At the optB88-vdW//r2SCAN+rVV10 level, the reaction C4H9S* + H2 → BuSH + H* at a full inhibitor layer of butanethiol (bound by BuSH → C4H9S* + ½ H2; 6.1 per nm²) on bare Cu(111) slab (surface cell area 1.48 nm²) (remark: r2SCAN+rVV10 missed its lab check on layers' densities and losses; a higher saddle may lie on the way) shows a TS energy relative to separated reactants of 1.22 eV and a maximum activation energy from any minimum along the reaction path of 0.87 eV.
At the optB88-vdW//r2SCAN+rVV10 level, a full inhibitor layer of butylphosphonic acid (bound by BuPO3H2 + OH* → PC4H10O3* + H2O) on non-crystalline Al$_{2}$O$_{3}$ with 7.2 surface OH groups per square nanometer (grafting density 5.4 molecules/nm², 1.11 nm² simulation cell) (remark: r2SCAN+rVV10 missed its lab check on layers' densities and losses; one patch of a glass that a learned potential made; the slab has a lower form) shows a mean per-molecule reaction energy (ΔE) of -1.30 eV and a reaction energy of putting back the most weakly held molecule of -1.25 eV.
At the PBEsol (partly with r2SCAN force constants) + T-matrix and Boltzmann transport level, Ar at an interstitial site (Ar$_{i}$) in silicon-I (uncharged defects at 1E20/cm3, 300 K, relaxation-time approx.) (remark: the same calculation in r2SCAN missed its lab check) shows a phonon frequency at 50% cumulative lattice thermal conductivity of 1.5 THz and a phonon mean free path at 50% cumulative thermal conductivity of 1900 nm.
According to LAK on r2SCAN geometries, an O atom (neighbours In at 2.12 Å (which has 4 O), In at 2.20 Å (5 O), Ga at 2.21 Å (4 O), In at 2.44 Å (5 O); 3.09 Å from the defect) at an O vacancy (charge +1; the missing O was bonded to 2 Ga and 1 Zn; nearest metals Ga at 1.8 Å, Zn at 2.1 Å, Ga at 2.5 Å, In at 3.4 Å and In at 3.7 Å) in reduced-density amorphous InGaZnO$_{4}$ (ρ = 5.24 g cm⁻³) (remark: a learned potential made the glass; this form is never the stable one in HSE06) has a s contribution to the local spin moment in the PAW sphere of 0.008 electrons and a p spin population ρ$_{p}$ inside the atom's PAW sphere of 0.069 electrons.
At the PBEsol ΔSCF on r2SCAN+rVV10 geometries level, a Sn atom (in C4H12N2Sn; bonded to 2 N, and to 2 O of the surface) of the adsorbed product of the step O-H* + O-Sn(NMe2)3* → (O)2Sn(NMe2)2* + HNMe2 (earlier: Sn(NMe2)4 binds at O-H and loses NMe2 as HNMe2) on amorphous SiO2 with 4.1 OH per nm² (coverage 0.69 per nm²) (remark: not checked against measurements; one small patch, and a learned potential made the glass; the surface is metastable, as it has a lower form; the product may have lower forms) shows a core-level Sn 3d5/2 binding-energy shift (relative to Sn bonded to 4 N in gaseous Sn(NMe2)4) of 1.68 eV.
At the r²SCAN level, polar orthorhombic (Pca21) Hf0.5Zr0.5O2 with Te on 12.5% of the cation sites (stress-free, one quasi-random Hf14Zr14Te4O64 cell, single domain, axis 1 the long one and 3 along the polarization as counted from fluorite) (remark: not checked against measurements; functionals disagree widely) shows a piezoelectric strain coefficient d$_{33}$ of 0.0 pm/V and an effective thin-film piezoelectric constant d33,f, clamped in plane, along c of -1.79 pm/V.
According to r2SCAN with HSE06 band edges, W on Pb's site in tetragonal PbTiO3 [P4mm] (with the pure elements as reservoirs) (remark: not checked against measurements) has a defect formation enthalpy with the Fermi energy at midgap of 0.52 eV and a defect charge state q (E$_{F}$ at midgap) of 3 e.
At the HSE06 ΔSCF on r2SCAN+rVV10 geometries level, a surface O atom (bonded to 3 Hf; 2.5 Å below the surface's top heavy atom; one of 3 alike) of clean m-HfO$_{2}$(-111) (remark: its lab check passed, but had no case like this) shows an O 1s XPS binding energy on the vacuum scale with single-line experimental calibration of 535.25 eV and an O 1s core-level shift with respect to the substrate line of -0.24 eV.